Simulation summary

According to r²SCAN, Dy$_{3}$Ni$_{13}$B$_{2}$ (No. 191) (remark: without LO-TO splitting) has a top zone-centre optical mode of 638 cm⁻¹.

At the r²SCAN+rVV10 level, BaSrMnS$_{3}$ (No. 62) (remark: without LO-TO splitting) shows a top zone-centre optical mode of 343 cm⁻¹.

According to r²SCAN, La$_{3}$YO$_{6}$ (No. 206) (remark: without LO-TO splitting) has a top zone-centre optical mode of 532 cm⁻¹.

At the r²SCAN+rVV10 level, HfZr2Se6 (P-3m1) (remark: without LO-TO splitting) shows a top zone-centre optical mode of 267 cm⁻¹.

According to r²SCAN+U, Cr(SeO3)F (P-1) (remark: without LO-TO splitting) has a top zone-centre optical mode of 897 cm⁻¹.

According to r²SCAN, ScPtP (No. 62) (remark: without LO-TO splitting) has a top zone-centre optical mode of 383 cm⁻¹.

According to r²SCAN+rVV10, Sr$_{2}$GeS$_{4}$ (No. 11) (remark: has imaginary modes; without LO-TO splitting) has a top zone-centre optical mode of 419 cm⁻¹.

At the r²SCAN level, ZrPdGe (No. 62) (remark: without LO-TO splitting) shows a top zone-centre optical mode of 252 cm⁻¹.